Simulation summary

When the net reaction MoF6(gas) + 3 CH3CH2OH(gas) → Mo(solid) + 3 CH3CHO(gas) + 6 HF(gas) is calculated with optB88-vdW//rev-vdW-DF2 (remark: this method missed its lab check, putting depositions too far uphill), the E_elec(products) − E_elec(reactants) is 4.40 eV, the free energy of reaction, ΔGr, at 200 °C and a partial pressure of 1 bar for each gas is 0.46 eV, the free energy of reaction, ΔGr, at 300 °C and a partial pressure of 1 bar for each gas is -0.26 eV and the free energy of reaction, ΔGr, at 400 °C and a partial pressure of 1 bar for each gas is -1.00 eV.
When the reaction Ru(acac)3(g) + 3/2 CH3OH(g) → Ru(s) + 6 C2H4(g) + 3 CO2(g) + 3/2 HCHO(g) (acac: acetylacetonate) is calculated with r²SCAN+rVV10//rev-vdW-DF2 (remark: this method missed its lab check, putting depositions too far uphill), the E_elec(products) − E_elec(reactants) is 5.75 eV, the free energy of reaction, ΔGr, at 200 °C and a partial pressure of 1 bar for each gas is -0.81 eV, the free energy of reaction, ΔGr, at 300 °C and a partial pressure of 1 bar for each gas is -2.03 eV and the free energy of reaction, ΔGr, at 400 °C and a partial pressure of 1 bar for each gas is -3.23 eV.